Simulation summary

Au3SnBi3, film, in (10-11) orientation,, ~14 Å thick, indexed on the ordered crystal's axes | HSEsol | WF 4.14 eV
WMoIrAg (No. 51), (001) surface plane, 9.8 Å slab | HSEsol | calculated Eg 0.00 eV
Ba3LaSn2O9 (No. 164) | r²SCAN | D(E) averaged from about 0.4 eV below to about 0.4 eV above EF 0.692 states/eV per atom
Ba2Nb2O7 (No. 4), cesium dopant on a barium site (12-fold site), on 1 of 8 sublattice sites | vdW-DF-C09 | calculated largest Eg near the Fermi energy 2.923 eV | calculated occupied-unoccupied gap 0.000 eV